Compound; Space group; System; Functional; Remark; Result
gaseous GeMe(NH2); -; name: amido(methyl)germanium; ωB97X-D3(BJ); -; "Ge–C distance 1.995 Å; Ge–N distance 1.818 Å; angle C-Ge-N 96 deg"
beta-Si3N4; P6_3/m; silicon–nitrogen divacancy, N site in a shell of 3 Si, mean radius 1.73 Å, charge states +2 and +1 with net moments of 3 μB and 2 μB respectively; HISS; "the same atoms are lower as another defect; the spin is unsure; such values missed their lab check"; "structural relaxation energy of the q = +2 state from the atomic positions of the q = +1 state 0.94 eV; Huang–Rhys factor S for relaxation in charge state +2 from the geometry of charge state +1 12; effective phonon frequency ħΩ for charge state +2 in the +2/+1 configuration coordinate diagram 71 meV; structural relaxation energy of the q = +1 state from the atomic positions of the q = +2 state 0.92 eV; Huang–Rhys factor S for relaxation in charge state +1 from the geometry of charge state +2 11; effective phonon frequency ħΩ for charge state +1 in the +2/+1 configuration coordinate diagram 76 meV"
*CHNCH → *HCN + *CH on the Si-terminated (112) facet of tetragonal-phase MoSi2; -; -; RPBE//rev-vdW-DF2; "not checked against measurements; the surface itself rearranges"; ΔE_rxn (species adsorbed separately) -0.87 eV
c-Si; -; substitutional Be; r²SCAN; "this charge state isn't settled; may be far off, from a poor partition"; Bader charge on Be for defect charge state q = 0 1.46 e
monoclinic HfO2(-111) hydroxylated to 2.3 bridged and 2.3 terminal OH groups/nm²; -; "Hf atom (in C12H14Hf; bonded to 10 C, and to 2 O of the surface) of the adsorbed product of the step O-H* + O-Hf(MeCp)2(OMe)* → (O)2Hf(MeCp)2* + MeOH (earlier: Hf(MeCp)2Me(OMe) binds at O-H and loses Me as CH4), adsorbate coverage of 0.76 per nm²"; r2SCAN ΔSCF on r2SCAN+rVV10 geometries; "its lab check passed, but had no case like this; its calibration, in a metal, may not carry over; the product may have lower forms; less sure for a transition metal in a compound"; Hf 4f7/2 binding energy (referenced to the vacuum level of the adsorbate-free surface, calibrated to one measured line) 21.28 eV
non-crystalline In–Ga–Zn oxide with [In]:[Ga]:[Zn] = 3:2:1; -; "In atom (neighbours O at 2.11, 2.13, 2.15, 2.21, 2.22 and 2.37 Å; nearest metal Ga at 3.05 Å; 4.21 Å from the defect) at interstitial H (charge 0; as H on metal; nearest metals Zn at 1.7 Å, Ga at 2.5 Å, In at 2.8 Å, Ga at 2.9 Å and In at 2.9 Å)"; r²SCAN; "a learned potential made the glass; this form is never the stable one in HSE06"; "atomic s spin population ρs in the PAW sphere -0.002 electrons; p contribution to the atom's net spin in its projector augmented-wave (PAW) sphere -0.001 electrons; d-orbital spin population in the atom's PAW sphere 0.001 electrons"
gaseous CH2ClI⁻; -; doublet, in loosely held pieces, anion of: chloroiodomethane; ωB97X-D3(BJ); -; "unpaired spin population on chlorine from Hirshfeld analysis 0.17; unpaired spin population on iodine from Hirshfeld analysis 0.00"
isolated neutral Rb–Sn atom pair; -; lowest state found, impact parameter b = 0, vs. Ecm; scalar-relativistic Hartree-Fock; not checked against measurements; "minimum approach distance at an energy of 1 eV 2.560 Å; minimum approach distance at an energy of 3 eV 2.325 Å; minimum approach distance at an energy of 10 eV 1.921 Å; minimum approach distance at an energy of 30 eV 1.570 Å; minimum approach distance at an energy of 100 eV 1.218 Å; minimum approach distance at an energy of 300 eV 0.939 Å"